Simulation summary

YGeTe$_{4}$ (Cmc2$_{1}$, no. 36) / r2SCAN+rVV10 / N_4d(E$_{F}$) of Y in states/(eV·Y atom) 0.20 / N_4s(E$_{F}$) of Ge in states/(eV·Ge atom) 0.079 / N_4p(E$_{F}$) of Ge in states/(eV·Ge atom) 0.14 / N_5s(E$_{F}$) of Te in states/(eV·Te atom) 0.004 / N_5p(E$_{F}$) of Te in states/(eV·Te atom) 0.36
titanium chromium aluminum carbide (Ti$_{2}$Cr$_{4}$Al$_{3}$C$_{3}$) (C2/c, no. 15) / r²SCAN / N_3d(E$_{F}$) of Ti in states/(eV·Ti atom) 0.54 / N_3d(E$_{F}$) of Cr in states/(eV·Cr atom) 0.73 / N_3p(E$_{F}$) of Al in states/(eV·Al atom) 0.10 / N_2p(E$_{F}$) of C in states/(eV·C atom) 0.045